DFT results

When TaCoRuPt (Pmmm, no. 47) is calculated with r2SCAN meta-GGA, the ρλ along the worst axis is 24.5 ×10⁻¹⁶ Ω m².
We ran r2SCAN meta-GGA on BiPt3O8 (P63mc) and found that its ρλ along the worst axis is 298 ×10⁻¹⁶ Ω m².
When BaRhCuZn (R3m, no. 160) is calculated with r2SCAN meta-GGA, the ρλ along the worst axis is 33.9 ×10⁻¹⁶ Ω m².
When SrCaCuGeSi2 (Fmmm, no. 69) is calculated with r2SCAN meta-GGA, the ρλ along the worst axis is 114 ×10⁻¹⁶ Ω m².
We ran r2SCAN meta-GGA on La3Pt8Cu (R3m, no. 160) and found that its ρλ along the worst axis is 21.1 ×10⁻¹⁶ Ω m².
We ran r2SCAN meta-GGA on ordered AgIn0.5Al0.5 (C2/m, no. 12) and found that its ρλ along the worst axis is 13.2 ×10⁻¹⁶ Ω m².
We ran r2SCAN meta-GGA on ordered CaGa3.5Al0.5 (P-4m2, no. 115) and found that its ρλ along the worst axis is 54.8 ×10⁻¹⁶ Ω m².
We ran r2SCAN meta-GGA on Ba6Tl5 (Immm, no. 71) and found that its ρλ along the worst axis is 112 ×10⁻¹⁶ Ω m² and its charge-current spin polarization Pj is -64 %.
We ran r2SCAN meta-GGA on Hf6ZnC4 (Cmcm) and found that its ρλ along the worst axis is 44.6 ×10⁻¹⁶ Ω m².
When Ti4CoGa3 (P4/mmm, no. 123) is calculated with r2SCAN meta-GGA, the ρλ along the worst axis is 58.1 ×10⁻¹⁶ Ω m².
When Hf2AuAl3 (Fmmm, no. 69) is calculated with r2SCAN meta-GGA, the ρλ along the worst axis is 41.8 ×10⁻¹⁶ Ω m².
When Nb2MnNi9 (P4/mmm) is calculated with r2SCAN meta-GGA, the ρλ along the worst axis is 98.1 ×10⁻¹⁶ Ω m².
When MgMnO4 (C2221, no. 20) is calculated with r2SCAN+U, the ρλ along the worst axis is 289 ×10⁻¹⁶ Ω m² and the charge-current spin polarization Pj is 100 %.
When SrPdSn6 (Amm2) is calculated with r2SCAN meta-GGA, the ρλ along the worst axis is 23.0 ×10⁻¹⁶ Ω m².
We ran r2SCAN+rVV10 on La4Sb3Se (P2/c, no. 13) and found that its ρλ along the worst axis is 36.6 ×10⁻¹⁶ Ω m².
When TiNbPd (P4/nmm, no. 129) is calculated with r2SCAN meta-GGA, the ρλ along the worst axis is 15.9 ×10⁻¹⁶ Ω m².
When CaMn4S8 (R-3m) is calculated with r2SCAN meta-GGA, the ρλ along the worst axis is 137 ×10⁻¹⁶ Ω m² and the charge-current spin polarization Pj is 11 %.
When Ni6BAs2 (P-62m, no. 189) is calculated with r2SCAN meta-GGA, the ρλ along the worst axis is 31.7 ×10⁻¹⁶ Ω m².
We ran r2SCAN meta-GGA on Mg7Zr (I4/mmm, no. 139) and found that its ρλ along the worst axis is 27.3 ×10⁻¹⁶ Ω m².
When Sc2NiSi (Amm2, no. 38) is calculated with r2SCAN meta-GGA, the ρλ along the worst axis is 79.4 ×10⁻¹⁶ Ω m².
When La2Co5Zn5 (Pmmm, no. 47) is calculated with r2SCAN meta-GGA, the ρλ along the worst axis is 35.1 ×10⁻¹⁶ Ω m².
When Y6AgTe3Se2 (C2/m, no. 12) is calculated with r2SCAN+rVV10, the ρλ along the worst axis is 36.5 ×10⁻¹⁶ Ω m².
When Sc8CO4N3 (R-3m, no. 166) is calculated with r2SCAN meta-GGA, the ρλ along the worst axis is 13.9 ×10⁻¹⁶ Ω m².
When Hf3Co2 (C2/m, no. 12) is calculated with r2SCAN meta-GGA, the ρλ along the worst axis is 34.8 ×10⁻¹⁶ Ω m² and the charge-current spin polarization Pj is 8 %.
When MnNi2Pd6 (C2/m, no. 12) is calculated with r2SCAN meta-GGA, the ρλ along the worst axis is 16.5 ×10⁻¹⁶ Ω m² and the charge-current spin polarization Pj is 55 %.
We ran r2SCAN meta-GGA on Fe2Pd8Au (Immm) and found that its ρλ along the worst axis is 19.0 ×10⁻¹⁶ Ω m² and its charge-current spin polarization Pj is 45 %.
We ran r2SCAN meta-GGA on SrCuGaSi2 (I-4m2, no. 119) and found that its ρλ along the worst axis is 35.9 ×10⁻¹⁶ Ω m².
We ran r2SCAN meta-GGA on MgRh2Pt (Imma, no. 74) and found that its ρλ along the worst axis is 9.18 ×10⁻¹⁶ Ω m².
When TiNiP2 (Pnma) is calculated with r2SCAN meta-GGA, the ρλ along the worst axis is 22.4 ×10⁻¹⁶ Ω m².
When Hf2MoGa (P4/mmm, no. 123) is calculated with r2SCAN meta-GGA, the ρλ along the worst axis is 21.2 ×10⁻¹⁶ Ω m².
We ran r2SCAN+rVV10 on Ca6Sb3O2 (I4/mmm, no. 139) and found that its ρλ along the worst axis is 68.2 ×10⁻¹⁶ Ω m².
When Sr2PtZn3Sn4 (P-4m2, no. 115) is calculated with r2SCAN meta-GGA, the ρλ along the worst axis is 38.8 ×10⁻¹⁶ Ω m².